[MACE-MPA-0 (machine-learned potential)] tetragonal Y2AsBi [P4/mmm]: formation enthalpy = -1.14 eV/atom
[DFT-PBEsol] trigonal ordered Ba1.5Sr0.5PbO3 [P-3m1]: formation enthalpy = -2.15 eV/atom
[DFT-PBEsol] trigonal Y2Pt3PdZn2 [P3m1]: formation enthalpy = -0.91 eV/atom
[hybrid DFT (HSE06)] MgHg2Zn2Te5 [C2221]: formation enthalpy = -0.55 eV/atom
[DFT (LDA)] monoclinic CsCN5O2 [Cc] (remark: doubtful: it includes the strain energy of another functional's geometry): formation enthalpy = -0.56 eV/atom
[DFT (LDA)] TiFePtZn [F-43m] (remark: doubtful: it includes the strain energy of another functional's geometry): formation enthalpy = -0.56 eV/atom
[hybrid DFT (HSE06)] tetragonal AgHg2GaTe4 [I-4]: formation enthalpy = -0.33 eV/atom
[BEEF-vdW] rhombohedral Y2CoCuO6 [R-3] (remark: doubtful: it includes the strain energy of another functional's geometry): formation enthalpy = -2.15 eV/atom
[DFT (LDA)] monoclinic Hf2Mo [C2/m] (remark: doubtful: it includes the strain energy of another functional's geometry): formation enthalpy = -0.08 eV/atom
[MACE-MPA-0 (machine-learned potential)] InAlS3 [R3c]: formation enthalpy = -0.74 eV/atom
[DFT (r2SCAN)] trigonal ordered In0.25Ga0.375Al0.375Sb [P3m1]: formation enthalpy = -0.22 eV/atom
[DFT-PBEsol] monoclinic ordered CdAl1.5Ga0.5Te4 [C2]: formation enthalpy = -0.38 eV/atom
[rev-vdW-DF2] tetragonal ordered YOI0.25Br0.75 [I4mm]: formation enthalpy = -3.18 eV/atom
[DFT (LDA)] tetragonal Sc3Au2Ga [P4/mmm]: formation enthalpy = -0.82 eV/atom
[DFT (r2SCAN)] Cs3Rb2AuSbAs [R3m]: formation enthalpy = -0.58 eV/atom
[MACE-MPA-0 (machine-learned potential)] cubic Ti2Co6B [Fm-3m]: formation enthalpy = -0.34 eV/atom
[TM] IrPt3Cu2Al3 [Pmm2] (remark: doubtful: it includes the strain energy of another functional's geometry): formation enthalpy = -0.10 eV/atom
[AM05] double perovskite Ba2ZnMoO6 (remark: doubtful: it includes the strain energy of another functional's geometry): formation enthalpy = -2.32 eV/atom
[DFT-PBEsol] CsZn4As3 [P4/mmm]: formation enthalpy = -0.26 eV/atom
[DFT-PBEsol] rhombohedral CuIn4MnSe8 [R3m]: formation enthalpy = -0.43 eV/atom
[vdW-DF2] CrPt5 [P4/mmm]: formation enthalpy = -0.09 eV/atom
[DFT-PBEsol] orthorhombic Nb2WCo4Ni [Pmmm]: formation enthalpy = -0.11 eV/atom
[hybrid DFT (HSE06)] rhombohedral Ba2TiBiSe6 [R-3] (remark: doubtful: it includes the strain energy of another functional's geometry): formation enthalpy = -1.25 eV/atom
[DFT (r2SCAN)] trigonal RuCu2 [P-3m1]: formation enthalpy = 0.21 eV/atom